Computed values

Zr3Ti4As4 (space group Immm, #71), neutral Ti_As (9-fold site), 33-atom supercell, referenced to the pure elements | MACE-MPA-0 (machine-learned potential) | energy of formation: 3.08 eV
Be2Mg4Te3Se2S (space group Cm, #8) | PET-OMAD-S (machine-learned potential) | bulk modulus: 47 GPa
MgIn2Bi (space group P4/mmm), neutral Bi vacancy, 32-atom cell | r2SCAN meta-GGA | average outward breathing displacement of the defect's nearest neighbours: -0.126 angstrom | max. displacement of host atoms: 0.213 angstrom
BaNi2Si (space group Pmmn) | HSE06 hybrid DFT | density of electronic states g(E) within roughly 0.2 eV on either side of the Fermi level: 0.328 states/eV per atom
Sr2MgS3 (space group P-3m1, #164), neutral Cu_i, periodic cell with 24 atoms | r2SCAN meta-GGA (remark: doubtful) | total spin moment ms of the cell: 0.111 Bohr magnetons | highest spin magnetic moment among all atomic sites: 0.006 Bohr magnetons
In3Ga2P2As3 (space group Cm, #8) | r²SCAN+D3(BJ)-ATM | electron band mass: 0.05 mₑ
Pb5HgTe6 (space group C2/m), (010) surface, 20.3 Å film | HISS | ionization potential: 5.00 eV
La2Cu2GeSn (space group P-6m2, #187) | DFT (PBEsol) | isotropic shear modulus μ (Hill approximation): 44.51 GPa | Hill Young's modulus EH: 112.4 GPa | C11: 158.4 GPa | C12: 58.91 GPa | C13: 52.92 GPa | C33: 91.36 GPa
Magnéli phase Ti5O9, Mg_Ti (site 1 of 6), 1 in every 10 substituted | DFT (PBEsol) (remark: doubtful) | ΔE_sub: 0.21 eV
D022 VPd3 (space group I4/mmm), Fe substituting for V, 1 in 8 | TASK | density of electronic states g(E) within roughly 0.4 eV on either side of the Fermi level: 0.899 states/eV per atom | DOS spin polarization near EF: 39.40 % | highest spin magnetic moment among all atomic sites: 3.650 Bohr magnetons
VSnS4 (space group Pmn21, #31) | r²SCAN+rVV10 | density of electronic states g(E) within roughly 0.4 eV on either side of the Fermi level: 0.327 states/eV per atom | DOS spin polarization near EF: 76.76 % | highest spin magnetic moment among all atomic sites: 1.161 Bohr magnetons
CaGa4(100) slab (space group I4/mmm, #139), 6.5 Å thick layer | DFT (PBEsol) | surface energy: 0.80 J m⁻²
CuCrS2 (space group R3m), neutral Cr vacancy, 28-atom cell, from the pure elements | PET-OMat-S (machine-learned potential) | energy of formation: 2.21 eV
CoNi7 (space group P-6m2, #187), Al_Ni (site 1 of 3), 1 in every 21 substituted | DFT (PBEsol) | unit cell dimension a: 4.914 angstrom | lattice constant c: 4.016 angstrom | average distance from the impurity site to the 12 nearest atoms: 2.471 angstrom | per-atom volume change ΔV/V0: 0.744 %
L21 MnCo2Al, Ni_Co, 25% Ni doping | DFT (PBEsol) | unit cell dimension a: 5.655 angstrom | average distance from the impurity site to the 8 nearest atoms: 2.458 angstrom | per-atom volume change ΔV/V0: 1.633 %
RbAu3Se2 (space group P-3m1, #164) | DD-RSH-CAM | calculated E_gap: 3.37 eV
Ta2O5 (space group Cmcm), neutral O vacancy (site 2 of 3), 42-atom cell, O-rich | MACE-MPA-0 (machine-learned potential) | energy of formation: 3.06 eV
bismuth niobate (BiNbO4) (space group I41/a, #88), (101)-oriented surface, 9.6 Å thick layer | HSE06 hybrid DFT | mean nearest-neighbor separation: 1.913 angstrom | slab thickness d between the centres of the outermost atoms: 8.522 angstrom | minimum distance between any two atoms: 1.749 angstrom
ScAgTe2(001) slab (space group P-421m, #113), 9.1 Å thick layer | HSE06 hybrid DFT | surface energy: 0.28 J m⁻²
HfMn2P2(100) slab (space group I4/mmm, #139), 5.7 Å thick layer | HSE06 hybrid DFT | magnetic moment per atom: 1.42 μB per atom
Al2BAs3 (space group I-4m2, #119), Si_B, 1 in every 5 substituted | DFT (PBEsol) (remark: doubtful) | total spin moment ms of the cell: 0.251 Bohr magnetons | highest spin magnetic moment among all atomic sites: 0.027 Bohr magnetons
YZnGe (space group P63/mmc, #194) | AM05 | density of electronic states g(E) within roughly 0.4 eV on either side of the Fermi level: 0.254 states/eV per atom
Sr2Pd4Zn3Al (space group P-4m2), In substituting for Al, 1 in 4 | HSE06 hybrid DFT (remark: doubtful: it includes the strain energy of another functional's geometry) | ΔE_sub: 0.22 eV
In6TeO12 (space group R-3, #148) | DFT (PBEsol) | onset of the high-absorption region (α ≥ 10/μm): 3.016 eV | reflectance at 589 nm: 17.00 % | real refractive index (589 nm): 2.393 | imaginary part of the refractive index at 589 nm: 0.142 | real refractive index (193 nm): 2.185 | imaginary part of the refractive index at 193 nm: 0.634
zinc tungstate (ZnWO4) (space group P2/c, #13), Zr_W, 1 in every 8 substituted | r2SCAN meta-GGA | total spin moment ms of the cell: 2 Bohr magnetons | highest spin magnetic moment among all atomic sites: 0.344 Bohr magnetons
W2S2SeTe (space group Cm, #8), 2D sheet, 1L | r2SCAN meta-GGA | calculated smallest direct gap: 1.673 eV
SrCaB4C4 (space group I422, #97) | DFT-LDA (remark: doubtful: it includes the strain energy of another functional's geometry) | formation energy referenced to the I4/mcm phases of SrB2C2 and CaB2C2: 13.03 meV atom⁻¹
In2Al3P2As3 (space group Cm, #8), Hg_Al (next to 1 As and 3 P), 1 in every 15 substituted | HSE06 hybrid DFT | calculated maximum bandgap in the neighbourhood of the Fermi energy: 1.898 eV | calculated HOMO-LUMO energy gap ΔEHL: 0.000 eV
MnFe2Ni3 (space group P4/nmm, #129) | SevenNet-0 (machine-learned potential) | lowest zone-centre optic mode frequency (negative when imaginary): 80.72 cm⁻¹
Zr2Pt3Se10 (space group P-3m1, #164) | r²SCAN+D3(BJ) | unit cell dimension a: 3.738 angstrom | lattice constant c: 28.31 angstrom
Ta3W2Ru(110) slab (space group P4/mmm, #123), 6.8 Å thick layer | r2SCAN meta-GGA | E_vac − EF: 4.75 eV
IrAsTe, (010)-cut slab, with a thickness of about 12 Å | DFT (PBEsol) | unit cell dimension a: 6.166 angstrom | cell parameter along the b axis: 6.166 angstrom | mean nearest-neighbor separation: 2.489 angstrom | thickness d from the bottommost to the topmost atom: 10.78 angstrom